First-principles data

We ran PBEsol (partly with r2SCAN force constants) + T-matrix and Boltzmann transport on Sb on Ga's site in wurtzite GaN in P63mc (charge +2, no free-carrier scattering, 1e20 defects/cm³) (remark: the same calculation in r2SCAN missed its lab check on dopants that give free carriers) and found that its average defect scattering rate of 1 THz phonons from mass contrast alone is 0.029 ns⁻¹, its average defect scattering rate of 1.5 THz phonons from mass contrast alone is 0.17 ns⁻¹, its average defect scattering rate of 2 THz phonons from mass contrast alone is 0.64 ns⁻¹, its average defect scattering rate of 3 THz phonons from mass contrast alone is 6.7 ns⁻¹, its average defect scattering rate of 4 THz phonons from mass contrast alone is 45 ns⁻¹ and its average defect scattering rate of 6 THz phonons from mass contrast alone is 20 ns⁻¹.

When V on In's site in zinc-blende InP in F-43m (neutral, 2 unpaired electrons, 1e20 defects/cm³) is calculated with HSE06 (partly with r2SCAN force constants) + T-matrix and Boltzmann transport (remark: the same calculation in r2SCAN missed its lab check; leaves out scattering by the defect's spin or reorientation), the average defect scattering rate of 0.5 THz phonons from mass contrast alone is 0.014 ns⁻¹, the average defect scattering rate of 1 THz phonons from mass contrast alone is 0.26 ns⁻¹, the average defect scattering rate of 1.5 THz phonons from mass contrast alone is 1.8 ns⁻¹, the average defect scattering rate of 2 THz phonons from mass contrast alone is 10 ns⁻¹ and the average defect scattering rate of 3 THz phonons from mass contrast alone is 58 ns⁻¹.

When a Se atom occupying a C lattice site in beta-silicon carbide (net charge +1, 1 unpaired e⁻, 1E20 defects/cc, free-carrier scattering omitted) is calculated with PBEsol (partly with r2SCAN force constants) + T-matrix and Boltzmann transport (remark: the same calculation in r2SCAN missed its lab check on dopants that give free carriers; leaves out scattering by the defect's spin or reorientation), the average defect scattering rate of 2 THz phonons from mass contrast alone is 0.51 ns⁻¹, the average defect scattering rate of 3 THz phonons from mass contrast alone is 3.6 ns⁻¹, the average defect scattering rate of 4 THz phonons from mass contrast alone is 20 ns⁻¹, the average defect scattering rate of 6 THz phonons from mass contrast alone is 260 ns⁻¹, the average defect scattering rate of 8 THz phonons from mass contrast alone is 89 ns⁻¹ and the average defect scattering rate of 12 THz phonons from mass contrast alone is 70 ns⁻¹.

We ran HSE06 (partly with r2SCAN force constants) + T-matrix and Boltzmann transport on a Sb atom occupying a Ga lattice site in beta-gallium(III) oxide in C2/m (neutral defects on octahedrally coordinated Ga sites at 1×10²⁰ cm⁻³) (remark: the same calculation in r2SCAN missed its lab check) and found that its average defect scattering rate of 1.5 THz phonons from mass contrast alone is 0.29 ns⁻¹, its average defect scattering rate of 2 THz phonons from mass contrast alone is 1.3 ns⁻¹, its average defect scattering rate of 3 THz phonons from mass contrast alone is 14 ns⁻¹, its average defect scattering rate of 4 THz phonons from mass contrast alone is 31 ns⁻¹ and its average defect scattering rate of 6 THz phonons from mass contrast alone is 16 ns⁻¹.

We ran r2SCAN + T-matrix and Boltzmann transport on a N atom occupying an O lattice site in rock-salt magnesia (defect density 1e20 cm-3, +1 charge state, 2 unpaired spins, electron-phonon scattering not included) (remark: this method missed its lab check on dopants that give free carriers; leaves out scattering by the defect's spin or reorientation) and found that its average defect scattering rate of 2 THz phonons from mass contrast alone is 0.00055 ns⁻¹, its average defect scattering rate of 3 THz phonons from mass contrast alone is 0.0026 ns⁻¹, its average defect scattering rate of 4 THz phonons from mass contrast alone is 0.0078 ns⁻¹, its average defect scattering rate of 6 THz phonons from mass contrast alone is 0.033 ns⁻¹, its average defect scattering rate of 8 THz phonons from mass contrast alone is 0.050 ns⁻¹ and its average defect scattering rate of 12 THz phonons from mass contrast alone is 3.4 ns⁻¹.

We ran PBEsol (partly with r2SCAN force constants) + T-matrix and Boltzmann transport on a Gd atom occupying a Ga lattice site in cubic gallium(III) arsenide (neutral defects at 1e20 cm⁻³) (remark: the same calculation in r2SCAN missed its lab check; from a small supercell, whose images affect the defect strongly) and found that its average defect scattering rate of 0.5 THz phonons from mass contrast alone is 0.023 ns⁻¹, its average defect scattering rate of 1 THz phonons from mass contrast alone is 0.64 ns⁻¹, its average defect scattering rate of 1.5 THz phonons from mass contrast alone is 15 ns⁻¹, its average defect scattering rate of 2 THz phonons from mass contrast alone is 35 ns⁻¹, its average defect scattering rate of 3 THz phonons from mass contrast alone is 17 ns⁻¹ and its average defect scattering rate of 4 THz phonons from mass contrast alone is 8.1 ns⁻¹.

We ran PBEsol (partly with r2SCAN force constants) + T-matrix and Boltzmann transport on Fe on Zn's site in ZnInGaO4 in R3m (ordered model, charge +2, 4 unpaired electrons, no free-carrier scattering, 1e20 defects/cm³) (remark: the same calculation in r2SCAN missed its lab check on dopants that give free carriers; leaves out scattering by the defect's spin or reorientation; the real, disordered material conducts heat much less well) and found that its average defect scattering rate of 0.5 THz phonons from mass contrast alone is 0.00012 ns⁻¹, its average defect scattering rate of 1 THz phonons from mass contrast alone is 0.0020 ns⁻¹, its average defect scattering rate of 1.5 THz phonons from mass contrast alone is 0.011 ns⁻¹, its average defect scattering rate of 2 THz phonons from mass contrast alone is 0.051 ns⁻¹, its average defect scattering rate of 3 THz phonons from mass contrast alone is 0.88 ns⁻¹ and its average defect scattering rate of 4 THz phonons from mass contrast alone is 2.8 ns⁻¹.

We ran PBEsol (partly with r2SCAN force constants) + T-matrix and Boltzmann transport on an Er atom occupying a Zn lattice site in zincite (zinc(II) oxide) (charge state +1, free-carrier scattering neglected, defect concentration 1 × 10²⁰ cm⁻³) (remark: the same calculation in r2SCAN missed its lab check on dopants that give free carriers) and found that its average defect scattering rate of 1.5 THz phonons from mass contrast alone is 5.5 ns⁻¹, its average defect scattering rate of 2 THz phonons from mass contrast alone is 46 ns⁻¹, its average defect scattering rate of 3 THz phonons from mass contrast alone is 27 ns⁻¹ and its average defect scattering rate of 4 THz phonons from mass contrast alone is 21 ns⁻¹.

When Fe on Al's site in α-Al2O3 in R-3c (neutral, 5 unpaired electrons, 1e20 defects/cm³) is calculated with PBEsol (partly with r2SCAN force constants) + T-matrix and Boltzmann transport (remark: the same calculation in r2SCAN missed its lab check; leaves out scattering by the defect's spin or reorientation), the average defect scattering rate of 2 THz phonons from mass contrast alone is 0.10 ns⁻¹, the average defect scattering rate of 3 THz phonons from mass contrast alone is 0.64 ns⁻¹, the average defect scattering rate of 4 THz phonons from mass contrast alone is 2.9 ns⁻¹, the average defect scattering rate of 6 THz phonons from mass contrast alone is 49 ns⁻¹, the average defect scattering rate of 8 THz phonons from mass contrast alone is 66 ns⁻¹ and the average defect scattering rate of 12 THz phonons from mass contrast alone is 30 ns⁻¹.

When substitutional Sb in diamond cubic silicon in Fd-3m (charge state +1, free-carrier scattering neglected, defect concentration 1 × 10²⁰ cm⁻³) is calculated with HSE06 (partly with r2SCAN force constants) + T-matrix and Boltzmann transport (remark: the same calculation in r2SCAN missed its lab check on dopants that give free carriers), the average defect scattering rate of 1 THz phonons from mass contrast alone is 0.34 ns⁻¹, the average defect scattering rate of 1.5 THz phonons from mass contrast alone is 2.4 ns⁻¹, the average defect scattering rate of 2 THz phonons from mass contrast alone is 13 ns⁻¹, the average defect scattering rate of 3 THz phonons from mass contrast alone is 320 ns⁻¹, the average defect scattering rate of 4 THz phonons from mass contrast alone is 88 ns⁻¹ and the average defect scattering rate of 6 THz phonons from mass contrast alone is 61 ns⁻¹.

We ran HSE06 (partly with r2SCAN force constants) + T-matrix and Boltzmann transport on W on Al's site in wurtzite AlN in P63mc (charge +3, no free-carrier scattering, 1e20 defects/cm³) (remark: the same calculation in r2SCAN missed its lab check on dopants that give free carriers) and found that its average defect scattering rate of 2 THz phonons from mass contrast alone is 7.4 ns⁻¹, its average defect scattering rate of 3 THz phonons from mass contrast alone is 130 ns⁻¹, its average defect scattering rate of 4 THz phonons from mass contrast alone is 530 ns⁻¹, its average defect scattering rate of 6 THz phonons from mass contrast alone is 87 ns⁻¹, its average defect scattering rate of 8 THz phonons from mass contrast alone is 58 ns⁻¹ and its average defect scattering rate of 12 THz phonons from mass contrast alone is 76 ns⁻¹.

We ran HSE06 (partly with r2SCAN force constants) + T-matrix and Boltzmann transport on substitutional S in diamond-cubic germanium in Fd-3m (neutral defects at 1e20 cm⁻³) (remark: the same calculation in r2SCAN missed its lab check; rough, as its electronic state depends on the k-points; the force constants are rough) and found that its average defect scattering rate of 0.5 THz phonons from mass contrast alone is 0.0032 ns⁻¹, its average defect scattering rate of 1 THz phonons from mass contrast alone is 0.054 ns⁻¹, its average defect scattering rate of 1.5 THz phonons from mass contrast alone is 0.32 ns⁻¹, its average defect scattering rate of 2 THz phonons from mass contrast alone is 2.1 ns⁻¹, its average defect scattering rate of 3 THz phonons from mass contrast alone is 13 ns⁻¹ and its average defect scattering rate of 4 THz phonons from mass contrast alone is 17 ns⁻¹.